Computed values

1. transition state 1 of the aqueous reaction in which water, aided by H3PO4, splits the Si–N bond of the Si nitride model cluster SiF3-NHSi(OH)3, 3 further explicit waters, etchant at 1 mol/L, associative path; at this point: Si-O forms: B3LYP-D4/C-PCM length of the Si–N bond to the leaving group 1.684 angstrom, magnitude of the imaginary wavenumber 113 cm⁻¹, r(Si–O, forming) 2.326 angstrom, angle between the incoming and leaving groups at the reaction center 83 °
2. TS1 for Si–N cleavage by HF in the SiCN cluster model SiF$_3$-N(CH$_3$)$_2$ in aqueous solution, 3 further explicit waters, etchant at 1 mol/L, associative path; at this point: Si-F forms and H transfer: B3LYP-D4/C-PCM length of the Si–N bond to the leaving group 1.702 angstrom, magnitude of the imaginary wavenumber 189 cm⁻¹, r(Si–F, forming) 2.375 angstrom, angle between the incoming and leaving groups at the reaction center 86 °
3. second transition state in the aqueous cleavage of the Si-N bond of Si(OSi(OH)3)(OH)2-NHSiH3 (a cluster model of nitride with silica on it) by HF with H3PO4, 3 further explicit waters, etchant at 1 mol/L, its parts already together, associative path; at this point: Si-N breaks: B3LYP-D4/C-PCM length of the Si–N bond to the leaving group 2.406 angstrom, magnitude of the imaginary wavenumber 177 cm⁻¹
4. second transition state in the aqueous cleavage of the Si-N bond of Si(NHSiH3)2(NH2)-NH2 (a cluster model of silicon nitride) by HO2⁻ (keeping its O-O bond), 3 further explicit waters, etchant at 1 mol/L, associative path; at this point: H transfer: B3LYP-D4/C-PCM length of the Si–N bond to the leaving group 1.757 angstrom, magnitude of the imaginary wavenumber 1041 cm⁻¹